the transition state of the gas-phase reaction Hf(N(CH3)2)3Cp + SiH3OH → Hf(N(CH3)2)3(OSiH3) + CpH (singlet path; second reactant: a molecular model of a lone silanol, in its smallest model; surface modeled: silica) was studied in ωB97X-D3(BJ), where its r(H–C) for the bond being formed equals 1.33 Å and its Mayer bond order of the forming H-C bond equals 0.54.